With r²SCAN ΔSCF on r²SCAN+rVV10 geometries, we obtain for a C atom (bonded to H, N and C; one of 2 alike) of intact adsorbed pyridine on clean h-La2O3(0001) surface (surface concentration Γ = 0.83 nm⁻²) (remark: not checked against measurements; a little less sure, as it converged slowly) a core-level C 1s binding-energy shift relative to C bonded to H, N and C in gaseous pyridine of -0.32 eV and a final-state (screening) part of the C 1s shift (relative to C bonded to H, N and C in gaseous pyridine) of -1.33 eV.
With HSE06 ΔSCF on r²SCAN+rVV10 geometries, we obtain for a C atom (bonded to H, O and 2 C) of intact adsorbed iPrOH on bare In0.5Ga0.5As(110) surface (surface concentration Γ = 0.69 nm⁻²) (remark: not checked against measurements; the alloy is an ordered stand-in) a C 1s ΔBE relative to C bonded to H, O and 2 C in gaseous isopropyl alcohol of -0.37 eV.
With r²SCAN ΔSCF on r²SCAN+rVV10 geometries, we obtain for a C atom (bonded to 2 H, C and S) of intact adsorbed BuSH on TaN(100) (cubic, clean, distorted) (surface concentration Γ = 0.65 nm⁻²) (remark: not checked against measurements; the thin slab distorts; the surface is metastable, as it has a lower form; the slab is probably too thin, so it may be 0.4 eV off) a core-level C 1s binding-energy shift (relative to C bonded to 2 H, C and S in gaseous BuSH, after adding the adsorbate-free surface's work function) of -1.75 eV, an initial-state part of the C 1s shift (relative to C bonded to 2 H, C and S in gaseous BuSH, after adding the adsorbate-free surface's work function) of 0.96 eV and a final-state (screening) part of the C 1s shift (relative to C bonded to 2 H, C and S in gaseous BuSH, after adding the adsorbate-free surface's work function) of -2.71 eV.
With r²SCAN ΔSCF on r²SCAN+rVV10 geometries, we obtain for a C atom (bonded to 3 H and Si; one of 4 alike) of intact adsorbed SiMe3(NHSiMe3) on pristine (001) facet of C54-type TiSi2 (surface concentration Γ = 0.64 nm⁻²) (remark: not checked against measurements; the thin slab distorts; the surface is metastable, as it has a lower form; a bond of the surface opens; the hole is probably overscreened in this small cell) a core-level C 1s binding-energy shift (relative to C bonded to 3 H and Si in gaseous SiMe3(NHSiMe3), after adding the adsorbate-free surface's work function) of -0.86 eV.
With r²SCAN ΔSCF on r²SCAN+rVV10 geometries, we obtain for a C atom (bonded to N and 3 C; C-N 1.46 Å, C-C 1.53 to 1.54 Å) of intact adsorbed Mo(NtBu)2(NMe2)2 on amorphous Al2O3 with 7.2 OH groups/nm² (surface concentration Γ = 0.45 nm⁻²) (remark: not checked against measurements; one small patch, and a learned potential made the glass; the surface is metastable, as it has a lower form; at best metastable, as a reacted form is lower; a bond of the surface opens) a core-level C 1s binding-energy shift (relative to C bonded to N and 3 C in gaseous Mo(NtBu)2(NMe2)2) of 0.34 eV, an initial-state part of the C 1s shift (relative to C bonded to N and 3 C in gaseous Mo(NtBu)2(NMe2)2) of 0.90 eV and a final-state (screening) part of the C 1s shift (relative to C bonded to N and 3 C in gaseous Mo(NtBu)2(NMe2)2) of -0.56 eV.
With r²SCAN ΔSCF, we obtain for C on As's site next to a vacancy of As in zinc-blende AlAs (F-43m) (charge +2, atom: C with 4 Al at 1.95 to 2.05 Å, part of the defect) (remark: such values missed their lab check; one k-point can split like atoms by about 0.3 eV) a C 1s core-level binding energy shift relative to substitutional C on the As site in charge state -1 of 0.99 eV, an initial-state contribution to the C 1s core-level shift relative to substitutional C on the As site in charge state -1 of 0.99 eV and a C 1s XPS shift due to final-state effects (referenced to carbon substituting for arsenic in the -1 charge state) of 0.00 eV.
Calculations on a C atom (in C2H6Al; bonded to 3 H and Al; one of 2 alike) of the adsorbed product of the step AlMe3 → AlMe2* + Me* on clean Au(111) surface (surface concentration Γ = 0.86 nm⁻²) with RPBE ΔSCF on r²SCAN+rVV10 geometries (remark: not checked against measurements; the real surface's full reconstruction is left out; the product may have lower forms) yield a ΔBE(C 1s) vs. C bonded to 3 H and Al in AlMe3(g) (adsorbate-free surface work function added) of -1.60 eV.
With HSE06 ΔSCF on r²SCAN+rVV10 geometries, we obtain for a C atom (in CH3O2; bonded to 2 H and 2 O) of reacted HCOOH (turned into CH3O2 (with H from the slab, on Si)) on Si(110), with one H on each top Si atom (coverage 0.80 per nm²) (remark: not checked against measurements; other products may be lower) a C 1s CLS (ref. C bonded to H and 2 O in HCOOH gas) of -3.24 eV.